DFT results

Compound & Space group & Case & experiment & Functional & Remark & Result \\
\hline
covellite CuS & P63/mmc & +1.2% uniaxial strain along [0001] & - & DFT-PBE & - & density of states N(E) averaged over approximately E$_{F}$ ± 0.4 eV 0.322 states/eV per atom; strain energy 1.059 meV/atom; axial stress under uniaxial loading (tensile positive) 1.719 GPa \\
orthorhombic WVO$_{5}$ & Pmn2$_{1}$, no. 31 & at a pressure of 6 GPa & - & DFT-PBEsol & - & density of states N(E) averaged over approximately E$_{F}$ ± 0.4 eV 0.273 states/eV per atom; spin polarization ratio near the Fermi energy 52.37 % \\
monoclinic ordered Hf$_{0.5}$Zr$_{0.5}$Nb$_{2}$N$_{3}$ & C2/m, no. 12 & - & - & revPBE & - & density of states N(E) averaged over approximately E$_{F}$ ± 0.4 eV 0.346 states/eV per atom \\
Ti6CN5 & C2/m & +2.25% biaxial strain in the (100) plane & - & DFT-PBE & - & density of states N(E) averaged over approximately E$_{F}$ ± 0.4 eV 0.387 states/eV per atom; strain energy 16.25 meV/atom; average in-plane stress (tensile positive) 11.71 GPa \\
hexagonal Zn$_{2}$Ta & P6$_{3}$/mmc, no. 194 & under biaxial strain of +2% in the (0001) plane, other dimensions fixed & - & DFT-PBE & doubtful & density of states N(E) averaged over approximately E$_{F}$ ± 0.4 eV 0.519 states/eV per atom \\
TaNbW2 & C2/m & C2/m order with 44% unlike pairs & - & optB88-vdW & - & density of states N(E) averaged over approximately E$_{F}$ ± 0.4 eV 0.703 states/eV per atom \\
orthorhombic NiTiSi & Pnma, no. 62 & +2% (001) biaxial strain & - & DFT-PBE & - & density of states N(E) averaged over approximately E$_{F}$ ± 0.4 eV 0.604 states/eV per atom; strain energy 9.622 meV/atom; average in-plane stress (tensile positive) 5.877 GPa \\
orthorhombic Ni$_{4}$CoSi$_{10}$ & Immm, no. 71 & -3% (100) biaxial strain & - & DFT-PBE & - & density of states N(E) averaged over approximately E$_{F}$ ± 0.4 eV 0.223 states/eV per atom; strain energy 19.66 meV/atom; average in-plane stress (tensile positive) -8.466 GPa \\
Li4TaIr3O8 & R-3m & on the lattice of Li4TaCo3O8 & - & DFT-PBEsol & doubtful & density of states N(E) averaged over approximately E$_{F}$ ± 0.4 eV 0.475 states/eV per atom \\
monoclinic ordered PdPt$_{3}$Ge$_{0.5}$Si$_{3.5}$ & Pm, no. 6 & same cell size and shape as Pd$_{2}$Ni$_{6}$GeSi$_{7}$ & - & DFT-r2SCAN & - & density of states N(E) averaged over approximately E$_{F}$ ± 0.4 eV 0.214 states/eV per atom \\
hexagonal Mo$_{6}$WC$_{7}$ & P$\bar{6}$m2, no. 187 & at a pressure of 2 GPa & - & DFT-PBEsol & - & density of states N(E) averaged over approximately E$_{F}$ ± 0.4 eV 0.215 states/eV per atom \\
hexagonal PtMg$_{2}$ & P6$_{2}$22, no. 180 & -2% (10$\bar{1}$0) biaxial strain & - & DFT-PBEsol & - & density of states N(E) averaged over approximately E$_{F}$ ± 0.4 eV 0.339 states/eV per atom; strain energy 8.091 meV/atom; average in-plane stress (tensile positive) -3.596 GPa \\
VW3S8 & Pmm2 & at 8 GPa & - & r²SCAN+D3(BJ) & - & density of states N(E) averaged over approximately E$_{F}$ ± 0.4 eV 0.210 states/eV per atom \\
monoclinic ordered ZrSnS$_{0.5}$Se$_{3.5}$ & Cm, no. 8 & -4.5% (100) biaxial strain & - & optB88-vdW & - & density of states N(E) averaged over approximately E$_{F}$ ± 0.4 eV 0.217 states/eV per atom \\
orthorhombic Ir$_{3}$TiO$_{8}$ & Cmmm, no. 65 & +2% strain applied along the [001] axis & - & SCAN & - & density of states N(E) averaged over approximately E$_{F}$ ± 0.4 eV 0.399 states/eV per atom \\
tetragonal Al$_{8}$Co$_{4}$Hf & I4/mmm, no. 139 & +1.5% (110) biaxial strain & - & DFT-PBEsol & - & density of states N(E) averaged over approximately E$_{F}$ ± 0.4 eV 0.619 states/eV per atom; strain energy 5.551 meV/atom; average in-plane stress (tensile positive) 4.399 GPa \\
Cu2SnS3 & Cm & -2% uniaxial strain along [100] & - & DFT-PBEsol & - & density of states N(E) averaged over approximately E$_{F}$ ± 0.4 eV 0.353 states/eV per atom; strain energy 1.434 meV/atom; axial stress under uniaxial loading (tensile positive) -1.138 GPa \\
orthorhombic ordered NbTi$_{3}$Si$_{3.5}$Ge$_{0.5}$ & Pmmm, no. 47 & [100]–[010] shear strain: +1.5% & - & DFT (LDA) & - & density of states N(E) averaged over approximately E$_{F}$ ± 0.4 eV 0.614 states/eV per atom \\
monoclinic CuCo$_{6}$W$_{3}$Nb$_{3}$ & Cm, no. 8 & - & - & AM05 & - & density of states N(E) averaged over approximately E$_{F}$ ± 0.4 eV 1.148 states/eV per atom \\
cubic InV$_{2}$O$_{4}$ & Fd$\bar{3}$m, no. 227 & - & - & DFT-PBEsol & not the ground state & density of states N(E) averaged over approximately E$_{F}$ ± 0.4 eV 0.725 states/eV per atom; spin polarization ratio near the Fermi energy 77.60 %; highest spin moment of any atom 2.054 Bohr magnetons \\
trigonal SnSi$_{11}$ & P3m1, no. 156 & -0.75% (0001) biaxial strain & - & DFT-r2SCAN & - & density of states N(E) averaged over approximately E$_{F}$ ± 0.4 eV 0.059 states/eV per atom; strain energy 1.650 meV/atom; average in-plane stress (tensile positive) -1.685 GPa \\
hexagonal Ni$_{5}$Ce & P6/mmm, no. 191 & Imm2 input geometry, external pressure 12 GPa & - & DFT-r2SCAN & - & density of states N(E) averaged over approximately E$_{F}$ ± 0.4 eV 0.939 states/eV per atom; spin polarization ratio near the Fermi energy -38.10 %; highest spin moment of any atom 0.362 Bohr magnetons \\
hexagonal SnWS$_{3}$Te & P$\bar{6}$m2, no. 187 & - & - & DFT (LDA) & - & density of states N(E) averaged over approximately E$_{F}$ ± 0.4 eV 0.229 states/eV per atom \\
cubic PtSb$_{2}$ & Pa$\bar{3}$, no. 205 & same cell size and shape as PtBi$_{2}$ & - & rev-vdW-DF2 & - & density of states N(E) averaged over approximately E$_{F}$ ± 0.4 eV 0.330 states/eV per atom \\
antiperovskite GaFe$_{3}$C & - & spin-restricted & - & DFT-PBEsol & doubtful & density of states N(E) averaged over approximately E$_{F}$ ± 0.4 eV 1.272 states/eV per atom \\
InAl5N5P & P3m1 & on the lattice of GaAl5N5P & - & DFT-r2SCAN & doubtful & density of states N(E) averaged over approximately E$_{F}$ ± 0.4 eV 0.211 states/eV per atom \\
trigonal PtTiSe$_{4}$ & P$\bar{3}$m1, no. 164 & - & - & PBE+D3(BJ) & - & density of states N(E) averaged over approximately E$_{F}$ ± 0.4 eV 0.316 states/eV per atom \\
CrNbN2 & P4/mmm & no spin & - & DFT-r2SCAN & - & density of states N(E) averaged over approximately E$_{F}$ ± 0.4 eV 0.921 states/eV per atom \\
orthorhombic MoV$_{3}$Ti$_{4}$N$_{4}$ & Pmm2, no. 25 & under biaxial strain of +3% in the (010) plane, other dimensions fixed & - & DFT-PBEsol & - & density of states N(E) averaged over approximately E$_{F}$ ± 0.4 eV 0.748 states/eV per atom; strain energy 31.85 meV/atom; average in-plane stress (tensile positive) 13.58 GPa \\
orthorhombic Zr$_{2}$HfSiS$_{8}$ & Pmm2, no. 25 & same cell size and shape as HfZr$_{2}$TiS$_{8}$ & - & DFT-PBE & - & density of states N(E) averaged over approximately E$_{F}$ ± 0.4 eV 0.333 states/eV per atom \\
trigonal Zr$_{2}$HfN$_{3}$ & P$\bar{3}$m1, no. 164 & +2.4% strain applied along the [11$\bar{2}$0] axis & - & DFT-PBEsol & - & density of states N(E) averaged over approximately E$_{F}$ ± 0.4 eV 0.320 states/eV per atom; strain energy 7.147 meV/atom; axial stress under uniaxial loading (tensile positive) 8.352 GPa \\
cubic AuMn & Pm$\bar{3}$m, no. 221 & uniaxial strain ∥ [001]: +1%, transverse dimensions constant & unstrained AuMn (CsCl type, tetragonally distorted at room temperature, P4/mmm): ordered moment 4.6 μB (for Mn, extrapolated to 0 K) & DFT-r2SCAN & - & density of states N(E) averaged over approximately E$_{F}$ ± 0.4 eV 0.375 states/eV per atom; highest spin moment of any atom 4.176 Bohr magnetons \\